Simulation summary

monoclinic ordered Mg0.25Cd0.5Zn0.25Te in Cm
functional: PBEsol+D3
volume: 31.2 Å³ per atom

trigonal NbMoSi2 in P3m1
functional: HSE12s
calculated band gap: 0.00 eV

cubic LiTiRuAs in F-43m
functional: M08-SO
calculated smallest direct gap: 4.382 eV

cubic CaMgAl4 in F-43m
functional: PBEsol
Drude plasma energy (mean over directions): 6.631 eV
resistivity times mean free path, ρλ (mean over directions): 9.826 10⁻¹⁶ Ω m²
Poisson's ratio (Hill average): 0.311
longitudinal speed of sound in a polycrystal: 6.323 km/s
transverse speed of sound in a polycrystal: 3.314 km/s
elastic Debye temperature: 407.8 K

ScInN2 in Pmmm
functional: r²SCAN
shear modulus (Hill average): 125.0 GPa
Young's modulus (Hill average): 310.1 GPa
Poisson's ratio (Hill average): 0.240
longitudinal speed of sound in a polycrystal: 7.526 km/s
transverse speed of sound in a polycrystal: 4.401 km/s

hexagonal ordered Ba0.5Ca0.5As in P-6m2
functional: OFR2
formation energy: -1.19 eV per atom

Hf4S5Te3 in Pm, -0.8% uniaxial strain along [100]
functional: r2SCAN+D3(BJ)
lattice constant a: 6.423 Å
lattice constant b: 3.764 Å
lattice constant c: 12.82 Å
density: 6.743 g/cm³
mean distance to the nearest neighbour: 2.614 Å
shortest distance from Te to its first shell of neighbours: 2.865 Å

tetragonal YCo2Ge2 in I4/mmm
functional: PBEsol
volume: 15.2 Å³ per atom

IrCu2Zn in I4/mmm
functional: RPA@r2SCAN
formation energy: -0.01 eV per atom

tetragonal Pt5Au in P4/mmm, biaxially strained by -1.2% in the (001) plane
functional: EAM (force field)
volume: 16.0 Å³ per atom

tetragonal Ca2TiO4 in I4/mmm
functional: r²SCAN
calculated band gap: 2.37 eV

trigonal ordered InP0.5As0.25Sb0.25 in P3m1
functional: optB88-vdW
formation energy: -0.14 eV per atom